{"compound": "ZrHfSi", "space_group": "I4/mmm", "method": "GGA-PBEsol", "elastic stiffness constant C33 [GPa]": 295.2, "elastic stiffness constant C44 [GPa]": 77.49, "polycrystalline Poisson's ratio ν (Hill average)": 0.283, "longitudinal wave velocity of the polycrystalline aggregate [km/s]": 5.095, "isotropic aggregate VS [km/s]": 2.803, "θD from elastic constants [K]": 350.3}
{"compound": "beta-molybdenum monoboride", "system": "(100) plane strained biaxially by +0.5%", "method": "PET-MAD-S 1.6 (machine-learned potential)", "E(ε) − E(0) [meV per atom]": 0.713, "mean biaxial stress (tension positive) [GPa]": 2.281}